Computed values

- TlCoMnCl6 (No. 1): r2SCAN+U+rVV10 formation energy per atom -1.15 eV atom⁻¹